When the (Zr_{Hf}–V_{O}) defect complex in ferroelectric orthorhombic HfO2 is calculated with HSE06, the binding energy (positive if they attract) (Zr_Hf(0) + v_O(+2) → Zr_Hf–v_O(+2)) is 0.01 eV, the binding energy (positive if they attract) (Zr_Hf(0) + v_O(+1) → Zr_Hf–v_O(+1)) is 0.05 eV, the binding energy (positive if they attract) (Zr_Hf(0) + v_O(0) → Zr_Hf–v_O(0)) is 0.09 eV, the binding energy (positive if they attract) (Zr_Hf(0) + v_O(-1) → Zr_Hf–v_O(-1)) is 0.21 eV and the binding energy (positive if they attract) (Zr_Hf(0) + v_O(-2) → Zr_Hf–v_O(-2)) is 0.31 eV.